DFT results

We ran HSE06 hybrid DFT on TaNiSi2 (Cmcm) (on the lattice of ZrNiSi2) and found that its electronic DOS in a window of about ±0.2 eV centered on the Fermi energy is 0.356 states/eV per atom.

When rhombohedral VTe2 (vanadium(IV) telluride) (R3m) (at 0.5 GPa) is calculated with optPBE-vdW, the electronic DOS in a window of about ±0.2 eV centered on the Fermi energy is 0.376 states/eV per atom, the average Fermi velocity is 1.938 10⁵ m/s, the spin polarization ratio near the Fermi energy is -47.52 % and the largest atomic spin magnetic moment is 0.983 μ_B.

When tetragonal Al2 Ba1 Nb1 O6 (I-42m) (at 2 GPa) is calculated with r2SCAN meta-GGA, the electronic DOS in a window of about ±0.2 eV centered on the Fermi energy is 0.441 states/eV per atom.

When IrNi4CuAl4 (Cm) is calculated with WC, the electronic DOS in a window of about ±0.2 eV centered on the Fermi energy is 0.425 states/eV per atom.

We ran DFT (PBEsol) on tetragonal As3 Ir4 Lu2 Mn1 (P-4m2) (at the lattice parameters of La2MnIr4As3) and found that its electronic DOS in a window of about ±0.2 eV centered on the Fermi energy is 0.497 states/eV per atom, its spin polarization ratio near the Fermi energy is 0.85 % and its largest atomic spin magnetic moment is 2.261 μ_B.

We ran DFT-LDA on monoclinic Ge1 Sn1 (C2/m) (-3.6% (010) biaxial strain) and found that its electronic DOS in a window of about ±0.2 eV centered on the Fermi energy is 0.401 states/eV per atom.

When monoclinic Al1 As2 In4 N3 (Cm) is calculated with DFT-LDA, the electronic DOS in a window of about ±0.2 eV centered on the Fermi energy is 0.083 states/eV per atom.

We ran AM05 on hexagonal Co3 Fe1 (P6_3/mmc) and found that its electronic DOS in a window of about ±0.2 eV centered on the Fermi energy is 1.078 states/eV per atom, its spin polarization ratio near the Fermi energy is -62.55 % and its largest atomic spin magnetic moment is 2.456 μ_B.